r²SCAN on HSE06 geometries predicts that the complex formed by Li on the Ga site and Li on the Ga site in monoclinic gallium sesquioxide (charge -1, spin 1/2, on the Ga site with 4 O at a mean 1.84 Å and the Ga site with 4 O at a mean 1.84 Å, about C2 symmetry, nucleus: Ga with 6 O at 1.94 to 2.10 Å, 1.94 Å from the atom with the most spin, mean of 2 alike) has a ⁶⁹Ga quadrupolar coupling constant CQ of 13.6 MHz and a spin density integrated over the atom's Voronoi cell of -0.004 electrons. DD-PBE0 on HSE06 geometries gives the complex formed by Mn on the Ga site and Ca on the Ga site in wurtzite gallium mononitride (charge 0, spin 3/2, about Cs symmetry, nucleus: Ga with 4 N at 1.92 to 1.97 Å, 3.23 Å from the atom with the most spin, mean of 2 alike) (remark: the sign means little, as η is near 1) a ⁶⁹Ga quadrupolar coupling constant CQ of 16.4 MHz.